Simulation summary

When the (0001) Pt2ZnGe2 surface in P-3m1 (film thickness 10.3 Å) is calculated with r²SCAN+SOC (remark: doubtful), the WF is 4.75 eV.
When Fe3Ge in Fm-3m is calculated with PBEsol+DMFT, the largest long-lived d-shell local moment in the paramagnetic state is 2.352 μB and the maximum equal-time d-shell moment is 2.608 μB.
We ran HSE06 hybrid DFT on a sheet of ScAlCl6 in R3 (2 layers) and found that its E_vac − E_VBM is 8.95 eV.
We ran HSEsol on the (11-20) surface of SrSnS3 in R-3 (6.8 Å film) and found that its calculated E_g^dir is 2.143 eV.
We ran r²SCAN+rVV10 on a gold substitutional on manganese (Au_Mn) in HMnNiO3 in Cmc2_1 (site fraction 1/4) and found that its substitutional energy is 5.12 eV.
When a chlorine substitutional on selenium (Cl_Se) in Pb2SeS in P4/mmm (+0.75% (001) epitaxial strain, dopant fraction 1/8) is calculated with DFT-LDA (remark: doubtful: it includes the strain energy of another functional's geometry), the substitutional energy is -0.51 eV.
When the (101) surface of CrIr in P4/mmm (10.7 Å film) is calculated with LDA (VWN) (remark: doubtful: it includes the strain energy of another functional's geometry), the surface energy per unit area is 2.97 J m-2.
When a (10-11)-oriented film of IrRh2In4 (approximately 8 Å thick, indexed in the unit cell of the ordered structure) is calculated with HSE06 hybrid DFT, the calculated bandgap is 0.00 eV.